First-principles data

formula & symmetry & system & method & remark & result \\
\hline
rutile SnO2 & P42/mnm & C on O's site, net spin 1 μB at charge +3 and 0 μB at charge +2 & HISS & it has rearranged away from the named sites; the same atoms are lower as another defect & mass-weighted displacement ΔQ between the charge states (+3/+2) 10.64 amu^½ Å; largest displacement of an atom between the charge states (+3/+2) 0.77 Å \\
α-quartz SiO$_{2}$ & - & pair made of a substitutional fluorine impurity at the oxygen site and a substitutional tin impurity at the silicon site (F$_{\mathrm{O}}$–Sn$_{\mathrm{Si}}$), net spin 0 μB at charge +1 and 1 μB at charge 0, in a metastable form at charge +1 & r2SCAN meta-GGA & it has rearranged away from the named sites & mass-weighted displacement ΔQ between the charge states (+1/0) 7.75 amu^½ Å; largest displacement of an atom between the charge states (+1/0) 0.59 Å \\
hexagonal La$_{2}$O$_{3}$ & - & substitutional vanadium impurity at the lanthanum site, net spin 0 μB at charge +2 and 1 μB at charge +1 & HISS & - & mass-weighted displacement ΔQ between the charge states (+2/+1) 2.92 amu^½ Å; largest displacement of an atom between the charge states (+2/+1) 0.18 Å \\
interstitial O near the interface of SiO2 on Si0.75Ge0.25(001) strained to Si & - & 0.1 Å into the Si0.75Ge0.25 from interface 1, bonded to 2 Si at charge 0, bonded to 2 Si at charge -2 & HSE06 hybrid DFT & one site in one model; a metastable level; its rebonding leaves an atom further out short of a bond; this method missed its lab check & mass-weighted displacement ΔQ between the charge states (-1/-2) 2.6 amu^½ Å \\
monoclinic InGaZnO$_{4}$ & P2/m & pair made of a substitutional hafnium impurity at the indium site and a gallium monovacancy (Hf$_{\mathrm{In}}$–V$_{\mathrm{Ga}}$), with its cations ordered, on the In site with 6 O neighbours at a mean 2.19 Å, net spin 2 μB at charge 0 and 1 μB at charge -1 & DD-r2SCAN & one charge is never the lowest (negative U) & mass-weighted displacement ΔQ between the charge states (0/-1) 3.58 amu^½ Å; largest displacement of an atom between the charge states (0/-1) 0.26 Å \\
wurtzite AlN & - & pair made of a substitutional zinc impurity at the aluminum site and an aluminum monovacancy (Zn$_{\mathrm{Al}}$–V$_{\mathrm{Al}}$), net spin 3 μB at charge +1 and 2 μB at charge 0 & HISS & the same atoms are lower as another defect; the spin is unsure; may be a broken-symmetry spin state & mass-weighted displacement ΔQ between the charge states (+1/0) 2.35 amu^½ Å; largest displacement of an atom between the charge states (+1/0) 0.26 Å \\
ordered Hf$_{0.5}$Zr$_{0.5}$O$_{2}$ & Pc & pair made of a substitutional scandium impurity at the hafnium site and a hydrogen interstitial defect (Sc$_{\mathrm{Hf}}$–H$_{\mathrm{i}}$), net spin 1 μB at charge -1 and 0 μB at charge -2 & HISS & one charge is never the lowest (negative U) & mass-weighted displacement ΔQ between the charge states (-1/-2) 5.65 amu^½ Å; largest displacement of an atom between the charge states (-1/-2) 0.72 Å \\
Si-I & - & pair made of a substitutional gold atom and a substitutional tin atom (Au$_{\mathrm{Si}}$–Sn$_{\mathrm{Si}}$), net spin 2 μB at charge +1 and 1 μB at charge 0 & DD-r2SCAN & the spin is unsure & mass-weighted displacement ΔQ between the charge states (+1/0) 2.24 amu^½ Å; largest displacement of an atom between the charge states (+1/0) 0.11 Å \\
anatase TiO2 & I41/amd & vacancy of Ti, net spin 1 μB at charge -1 and 0 μB at charge -2, in a metastable form at charge -1 & r2SCAN meta-GGA & one charge is never the lowest (negative U) & mass-weighted displacement ΔQ between the charge states (-1/-2) 4.20 amu^½ Å; largest displacement of an atom between the charge states (-1/-2) 0.57 Å \\
zinc-blende Si$_{0.5}$Ge$_{0.5}$ & - & pair made of a substitutional gallium impurity at the silicon site and a germanium monovacancy (Ga$_{\mathrm{Si}}$–V$_{\mathrm{Ge}}$), an ordered alloy, net spin 0 μB at charge +1 and 1 μB at charge 0 & HISS & the same atoms are lower as another defect & mass-weighted displacement ΔQ between the charge states (+1/0) 3.91 amu^½ Å; largest displacement of an atom between the charge states (+1/0) 0.33 Å \\
beta-Ga$_{2}$O$_{3}$ & - & substitutional sodium impurity at the gallium site (Na$_{\mathrm{Ga}}$), on the Ga site with 6 O neighbours at a mean 2.00 Å, net spin 1 μB at charge -1 and 0 μB at charge -2 & HISS & - & mass-weighted displacement ΔQ between the charge states (-1/-2) 2.83 amu^½ Å; largest displacement of an atom between the charge states (-1/-2) 0.21 Å \\
4H-SiC & P6$_{3}$mc & pair made of a substitutional sulfur impurity at the carbon site and a silicon monovacancy (S$_{\mathrm{C}}$–V$_{\mathrm{Si}}$), on the hexagonal site of C and the quasi-cubic site of Si, net spin 1 μB at charge -1 and 0 μB at charge -2 & r2SCAN meta-GGA & - & mass-weighted displacement ΔQ between the charge states (-1/-2) 0.76 amu^½ Å; largest displacement of an atom between the charge states (-1/-2) 0.07 Å \\
zinc-blende InP & F-43m & As on In's site, net spin 0 μB at charge +2 and 1 μB at charge +1 & DD-r2SCAN & - & mass-weighted displacement ΔQ between the charge states (+2/+1) 1.87 amu^½ Å; largest displacement of an atom between the charge states (+2/+1) 0.11 Å \\
wurtzite GaN & P6$_{3}$mc & pair made of a substitutional cadmium impurity at the gallium site and a substitutional magnesium impurity at the gallium site (Cd$_{\mathrm{Ga}}$–Mg$_{\mathrm{Ga}}$), net spin 1 μB at charge -1 and 0 μB at charge -2 & HISS & the pair isn't bound at some charges & mass-weighted displacement ΔQ between the charge states (-1/-2) 1.85 amu^½ Å; largest displacement of an atom between the charge states (-1/-2) 0.12 Å \\
beta-Si$_{3}$N$_{4}$ & - & pair made of a substitutional carbon impurity at the silicon site and a substitutional titanium impurity at the silicon site (C$_{\mathrm{Si}}$–Ti$_{\mathrm{Si}}$), net spin 0 μB at charge 0 and 1 μB at charge -1, in a metastable form at charge 0 & DD-r2SCAN & - & mass-weighted displacement ΔQ between the charge states (0/-1) 1.00 amu^½ Å; largest displacement of an atom between the charge states (0/-1) 0.08 Å \\
monoclinic HfO2 & P21/c & F on O's site next to Ti on Hf's site, on the O site with 3 Hf neighbours at a mean 2.08 Å, net spin 0 μB at charge +1 and 1 μB at charge 0, in a metastable form at charge 0 & DD-r2SCAN & - & mass-weighted displacement ΔQ between the charge states (+1/0) 1.81 amu^½ Å; largest displacement of an atom between the charge states (+1/0) 0.14 Å \\